compound; symmetry; case; theory; remark; result
non-crystalline In–Ga–Zn oxide with [In]:[Ga]:[Zn] = 1:3:2; -; "Ga atom (neighbours O at 1.81, 1.83 and 1.84 Å; H at 1.68 Å; nearest metal Ga at 2.86 Å; 1.68 Å from the defect) at an O vacancy holding two H (charge +2; as one H on metal and a hydroxyl; the missing O was bonded to 2 Ga and 1 Zn; nearest metals Ga at 1.9 Å, Ga at 2.0 Å, Zn at 2.9 Å, Ga at 3.3 Å and Ga at 3.3 Å)"; HSE06 on r2SCAN geometries; "such values missed their lab check; a learned potential made the glass"; "⁷¹Ga quadrupolar coupling constant C_Q 14.6 MHz; asymmetry ηQ of the quadrupole coupling tensor 0.78"
erbium-doped HfO2 in the polar Pca2_1 phase, Er on 6.25% of cation sites with compensating V_O on 1.56% of O sites; -; (001) film, +2% biaxial strain, one Hf30Er2O63 SQS; PBEsol; not checked against measurements; "cell length a 5.345 angstrom; lattice constant b 5.132 angstrom; lattice constant c 5.009 angstrom"
A15 Mo3Sn; Pm-3n; r2SCAN structure; PBEsol; -; "specific Sharvin conductance, (001) plane 0.771 ×10¹⁵ S/m²; specific Sharvin conductance, (110) plane 0.749 ×10¹⁵ S/m²; specific Sharvin conductance, (111) plane 0.748 ×10¹⁵ S/m²"
gas-phase dissociative electron attachment e⁻ + tBuOH → OtBu⁻ + H; -; parent molecule: tert-butanol; PBE0-D3(BJ)//ωB97X-D3(BJ); not checked against measurements; thermochemical threshold at 0 K 2.63 eV
titanium disilicide; Fddd; C54 structure, axes b < a < c, in compression along [010], other stresses relaxed; r²SCAN; past the first instability in r2SCAN; "compressive Cauchy stress at a compressive strain of 14% 55.8 GPa; compressive Cauchy stress at a compressive strain of 14.6% 56.4 GPa; compressive Cauchy stress at a compressive strain of 15.3% 56.6 GPa; compressive Cauchy stress at a compressive strain of 15.6% 56.0 GPa; compressive Cauchy stress at a compressive strain of 16% 54.1 GPa"
SiCl3CH3* dissociation to SiCl2CH3* + Cl* over the Ru/Si-terminated CsCl-type RuSi(110) slab; -; -; harmonic transition-state theory on RPBE//rev-vdW-DF2; "DFT didn't follow the whole path; the reactant is unbound in this method, so this means little"; "log10(kf/s⁻¹) at 200 °C 2.1; log10(kf/s⁻¹) at 300 °C 3.8; log10(kf/s⁻¹) at 400 °C 5.0"
biaxially strained (+1.5%) clean Si(001)-(2×1); -; reaction GeH4(g) → GeH3* + H* (dissociative adsorption) at the two atoms of one dimer (bare Si and bare Si), A = 2.44 nm² per surface cell; transition-state theory on r2SCAN+rVV10; this method missed its lab check on barriers; "log10 of the rate coefficient in s⁻¹ for crossing the barrier out of the adsorbed state at 800 °C 10.9; log10 of the rate coefficient in s⁻¹ for crossing the barrier out of the adsorbed state at 1000 °C 11.1"
gas-phase reaction SeH(SH) → Se + H2S; -; -; PBE0-D3(BJ); not checked against measurements; "reaction enthalpy at 298 K 179.1 kJ/mol; entropy of reaction at 298 K and 1 bar 106 J/(mol K)"
Zr-doped InGaZnO4 (R3m, 25% of In sites substituted, 3.1×10²¹ cm⁻³); -; periodically doped crystal, Ga and Zn segregated by layer, neutral dopants, cell held at the pristine r2SCAN size and shape, no spin-orbit interaction; TASK on r2SCAN geometries; not checked against measurements; "doped-to-undoped band velocity ratio at the Fermi surface, corrected for supercell band folding 0.85; Fermi-surface spectral weight of the unfolded band 78 %; Zr-projected weight of the band at EF 12 %; contribution of the replaced host atom to the band at the Fermi surface before doping 5.8 %"
gaseous AlCl2Br; -; name: bromodichloroaluminium; ωB97M-V without VV10//ωB97X-D3(BJ); -; μ_tot 0.17 D
amorphous-phase InGaZnO4; -; "O atom (bonded to 1 Ga and 3 Zn; 2.65 Å from the defect) at an O vacancy holding one H (charge -1; as H on metal; the missing O was bonded to 2 In and 2 Zn; nearest metals Zn at 1.6 Å, Zn at 2.2 Å, In at 2.3 Å, In at 2.6 Å and Zn at 3.1 Å)"; HSE06 on r2SCAN geometries; "such values missed their lab check; a learned potential made the glass; it may ionize in a larger cell; metals trap two of the electrons, and in HSE06 such forms are almost never as stable as charge +1; includes a lasting rearrangement of the glass"; ¹⁷O quadrupole coupling C_Q (eQV_zz/h) 2.66 MHz
a free-standing (101) film of 5 cation layers cut from tetragonal (P42/nmc) Hf0.5Zr0.5O2; -; indexed on a 3.6 × 3.6 × 5.2 Å cell, Hf and Zr in alternate planes, with 1 HF taken up on each face per 45 Å² cell; r2SCAN on r2SCAN+rVV10 geometries; not checked against measurements; "surface energy (mean of both faces, relative to the crystal and free HF at 0 K) 0.4 J/m2; excess energy over the bulk monoclinic (P21/c) polymorph and free HF molecules at 0 K 238.8 meV per cation; total energy of the corresponding bulk phase relative to the bulk m-phase (P21/c) 114.1 meV per cation; ΔE per adsorbed HF with respect to the clean film (negative when adsorption is favored) -2.344 eV"
β-ZrF4(100) with one added ZrF4 unit; -; reaction Zr(C2H5)2* + F* + Zn(C2H5)2(g) → Zr(C2H5)3* + ZnF(C2H5)(g) at the added Zr atom (originally bonded to 6 F), 1.54 nm² cell; RPBE//r2SCAN+rVV10; not checked against measurements; ligand-uptake reaction energy 1.09 eV
amorphous WO3 with 4.1 OH per nm² (a model of tungsten's native oxide); -; reaction O-H* + Ru(EtCp)(NC4H4) → O-Ru(NC4H4)* + EtCpH (Ru(EtCp)(NC4H4) = (ethylcyclopentadienyl)(pyrrolyl)ruthenium), 1.46 nm² cell; r2SCAN+rVV10; one patch of a glass that a learned potential made; length of the new Ru-O bond in the product 2.02 angstrom
bare (110) face of tungsten; -; "reaction Hf(NMe2)4 → Hf(NMe2)3* + NMe2* (Hf(NMe2)4 = tetrakis(dimethylamido)hafnium) at a full inhibitor layer of butanal (bound by butanal → C4H7O* + ½ H2; 4.0 per nm²), less one molecule per cell,, 1.48 nm² supercell, gas pressure 10 Pa"; transition-state theory on optB88-vdW//r2SCAN+rVV10; "not checked against measurements; the product can fall back, so it assumes a further step that takes 1 s; with estimated vibrations"; "base-10 logarithm of the per-site net rate in s⁻¹ at 150 °C, assuming no competing reactions -5.9; base-10 logarithm of the per-site net rate in s⁻¹ at 250 °C, assuming no competing reactions -8.5; base-10 logarithm of the per-site net rate in s⁻¹ at 350 °C, assuming no competing reactions -10.3"
vitreous Zr2Al2O7; -; reaction Al-O + H2O → Al-OH + H-O of one molecule with one Al-O bond, at one 1.81 Å bond between the attacked Al (bonded to 5 O) and the leaving O (bonded to 1 Al and 2 Zr, at 101° and 125° to the bond), selected for its low transition state; rev-vdW-DF2 on r2SCAN+rVV10 geometries; "barely checked against measurements; a learned potential made the glass; other bonds change too; probably about 0.2 eV too low, to judge by coupled cluster on molecules; the search is unsure in glasses with a metal; the attacked bond doesn't fully break"; "transition-state energy relative to the gas-phase molecule and pristine glass 0.39 eV; energy barrier relative to the most stable pre-reaction complex at the bond 0.17 eV"
α-quartz silicon(IV) oxide; P3221; Pt interstitial defect, charge state +2; r²SCAN; -; "average net Bader charge of 2 oxygen atoms at a distance of 2.0 Å from the defect centre -1.45 e; QTAIM charge of a single O atom 2.1 Å away from the defect centre -1.45 e; QTAIM charge of a single O atom 2.2 Å away from the defect centre -1.49 e; average net Bader charge of 2 silicon atoms at a distance of 2.7 Å from the defect centre 3.22 e; average net Bader charge of 2 oxygen atoms at a distance of 2.8 Å from the defect centre -1.61 e; average net Bader charge of 2 silicon atoms at a distance of 3.0 Å from the defect centre 3.23 e"
the reaction cyclo[CH(SiH3)CHCHCHCH]* → (Cp)* + SiH3* on Si-terminated TiSi(210) (axes b < c < a); -; -; optB88-vdW//rev-vdW-DF2; the same calculation in rev-vdW-DF2 missed its lab check; "reaction barrier measured from the adsorbed reactant 0.40 eV; transition-state energy relative to the gas-phase reactant -1.22 eV"
ring opening of adsorbed cyclo[CCHCHCHCHCH] to adsorbed CHCHCHCHCCH on the mixed N/Ti-terminated TiN(100) surface; -; -; optB88-vdW//rev-vdW-DF2; not checked against measurements; ΔrE for separately adsorbed species 1.97 eV
gaseous CH2Cl; -; name: chloromethyl radical; ωB97M-V without VV10//ωB97X-D3(BJ); not checked against measurements; α_iso (static, electronic) 4.31 Å³
hydroxylated rutile-phase SnO2(110) bearing 4.7 terminal and 4.7 bridging OH groups per nm²; -; "reaction O-Sn(NMe2)3* + H2O → O-Sn(NMe2)2(OH)* + HNMe2 (co-reactant's ligand exchange; following O-H* + Sn(NMe2)4 → O-Sn(NMe2)3* + HNMe2; the grafted Sn is bonded to one O and one OH of the surface), A = 1.29 nm² per surface cell"; transition-state theory on rev-vdW-DF2//r2SCAN+rVV10; "r2SCAN+rVV10 missed its lab check on barriers; a barrierless path may exist; a lower path may exist; sensitive to the slab's thickness"; "log10 of the gas-surface reaction rate in s⁻¹ per free site at a reactant gas pressure of 1 Torr and 100 °C -0.7; log10 of the gas-surface reaction rate in s⁻¹ per free site at a reactant gas pressure of 1 Torr and 200 °C -0.2; log10 of the gas-surface reaction rate in s⁻¹ per free site at a reactant gas pressure of 1 Torr and 300 °C 0.2; log10 of the gas-surface reaction rate in s⁻¹ per free site at a reactant gas pressure of 1 Torr and 400 °C 0.5; log10 of the rate coefficient in s⁻¹ for crossing the barrier out of the adsorbed state at 100 °C 1.7; log10 of the rate coefficient in s⁻¹ for crossing the barrier out of the adsorbed state at 200 °C 4.1"
one O2 molecule on free-standing monolayer 1H-MoS2 with one S vacancy in the upper face; -; dissociated and chemisorbed; r2SCAN+rVV10; "bonds of the sheet break open; one such state, which may not be the lowest"; "Bader charge of the molecule's atoms together -2.21 e; nearest O–S distance (O in the molecule, S in the sheet) 1.56 angstrom; nearest O–Mo distance (O in the molecule, Mo in the sheet) 2.06 angstrom; maximal single-atom displacement in the host sheet 0.63 angstrom; total magnetic moment 0.00 μ_B"
adsorbed PH3 on bare Pd(111); -; molecularly adsorbed at 0.95 per nm²; vdW-DF2; -; closest bonding distance of adsorbate P to surface Pd 2.56 angstrom
amorphous In-Ga oxide (In:Ga = 3:1); -; "In atom (bonded to 5 O; 3.51 Å from the defect) at interstitial H (charge -1; as H on metal; nearest metals In at 1.8 Å, In at 1.9 Å, Ga at 2.8 Å, Ga at 3.2 Å and In at 3.5 Å)"; r²SCAN; "such values missed their lab check, which had only other elements; a learned potential made the glass; usually not the lowest form at this charge"; "QCC C_Q for In-115 -293 MHz; asymmetry ηQ of the quadrupole coupling tensor 0.35"
amorphous indium zinc oxide with an atomic In:Zn ratio of 2:1; -; "O atom (bonded to 1 In and 3 Zn; 3.47 Å from the defect) at interstitial H (charge -1; as a hydroxyl; nearest metals Zn at 2.2 Å, In at 2.6 Å, Zn at 2.9 Å, In at 3.1 Å and In at 3.1 Å)"; r²SCAN; "such values missed their lab check; a learned potential made the glass; the structure isn't a minimum in HSE06; it may ionize in a larger cell; metals trap two of the electrons, and in HSE06 such forms are almost never as stable as charge +1; includes a lasting rearrangement of the glass"; "¹⁷O quadrupole coupling C_Q (eQV_zz/h) -1.12 MHz; asymmetry ηQ of the quadrupole coupling tensor 0.64"
reaction Rh(acac)(CO)2(g) + 3/2 CH3OH(g) → Rh(s) + 3/2 HCHO(g) + 3/2 C2H2(g) + 4 CO(g) + 7/2 H2(g); -; acac: acetylacetonate; optB88-vdW//rev-vdW-DF2; this method missed its lab check, putting depositions too far uphill; "electronic energy change of the reaction, ΔE 9.49 eV; free energy change of the reaction at 200 °C, 1 bar of each gas 2.91 eV; free energy change of the reaction at 300 °C, 1 bar of each gas 1.79 eV; free energy change of the reaction at 400 °C, 1 bar of each gas 0.66 eV"
Ru-substituting S at the [001] symmetric tilt Σ5 (210) grain boundary in CsCl-type RuAl; -; one solute per 1.19 nm² of boundary area; RPBE; not checked against measurements; solute-induced change in the work of separation per solute atom in the Rice-Wang model, lowest-energy site on either fracture surface (negative = embrittling) -1.26 eV
gaseous NiCpH⁺; -; doublet, rearranged, cation of: (cyclopentadienyl)hydridonickel; ωB97X-D3(BJ); -; "net Hirshfeld charge on the Ni atom 0.51 e; Hirshfeld spin population on the Ni atom 0.93"
amorphous SiO2 with one OH group to six Si (modelled as Si36O75H6); -; one Xe atom, at one cell's lowest site, centred 3.49 Å from the nearest atom of the undisturbed glass, closest contact Xe to O 3.56 Å; r2SCAN on r2SCAN+rVV10 geometries; "not checked against measurements; the glass is a bond-switching model"; dissolution energy (referenced to the free gas, negative if favorable) -0.09 eV
Si dangling bond with mixed Ge/O/Si backbonding near the interface of a HfO2/SiO2 stack on Si0.75Ge0.25(001) pseudomorphic to Si; -; 0.6 Å into the Si0.75Ge0.25 from interface 1, the upper (001) face of Si0.75Ge0.25 against SiO2, total charge 0, reaction: Si-F + H2O → Si-OH + HF; HSE06; "one path at one site in one model; more than one step, with one saddle converged; not checked against measurements"; reverse barrier 1.37 eV
HfSiO4; I41/amd; vacancy of Si, charge -2, spin 1, about C2 symmetry, nucleus: Hf with 8 O at 2.05 to 2.27 Å, 2.05 Å from the atom with the most spin, mean of 2 alike; PBEsol on HSE06 geometries; "this charge is never the stable one; the isotropic part lacks core polarization"; "isotropic component of the ¹⁷⁷Hf hyperfine tensor -2.96 MHz; axial part (A∥ − A_iso)/2 of the ¹⁷⁷Hf hyperfine tensor 1.39 MHz"
gaseous C2F5CH2OH; -; name: 2,2,3,3,3-pentafluoro-1-propanol; binary-encounter-Bethe (BEB) theory on Hartree-Fock orbitals with an ωB97M-V threshold; not checked against measurements; "total electron-impact ionization cross section Q_ion(100 eV) 10.9 Å²; total electron-impact ionization cross section Q_ion(200 eV) 10.1 Å²; total electron-impact ionization cross section Q_ion(500 eV) 6.74 Å²; total electron-impact ionization cross section Q_ion(1000 eV) 4.30 Å²"